Simulation summary

According to RPBE//rev-vdW-DF2, cyclo[CH2CH2CH2CH2CH] on the Al/Cu-terminated η2-CuAl(001) surface (b < c < a setting) (remark: the same calculation in rev-vdW-DF2 missed its lab check) has a reaction energy of formation from gaseous CH4 and gaseous H2 of 4.59 eV.
According to r2SCAN+rVV10//rev-vdW-DF2, cyclo[CH(SiCl2)CHCHCHCH] adsorbed on Mo/Si-terminated tetragonal MoSi2(110) (remark: the same calculation in rev-vdW-DF2 missed its lab check) has a formation energy referenced to gas-phase HCl, SiH4, CH4 and H2 of 2.28 eV.
According to HSE06, near-interface O vacancy in Al2O3/Ge(001) (0.4 Å into the amorphous Al2O3 from interface 1, the upper (001) face of Ge against Al2O3, at a site bonded to 1 Al + 2 Ge, Fermi level at the VBM of Ge, against O2 molecules) (remark: one site in one model; not converged with the cell's size; not checked against measurements) has a formation energy (q = 0) of 3.05 eV.
At the optB88-vdW//rev-vdW-DF2 level, atomic Si adsorbed on Si-terminated PtSi(011) (axes b < a < c) precovered with 15.8 Si per nm² (surface cell area 1.58 nm²) (remark: the same calculation in rev-vdW-DF2 missed its lab check on clean surfaces; the search may have missed a lower arrangement of the layer) shows a reaction energy of formation from gaseous SiH4 and gaseous H2 of 0.23 eV and an adsorption energy difference from the bare surface (positive if weaker) of 0.07 eV.